| Compound | Symmetry | Case | Method | Surface energy γ [J/m2] |
|---|---|---|---|---|
| Cd₆ZnSb₂Te₄ | #14 | (10-2) surface | r2SCAN+rVV10 | 0.59 |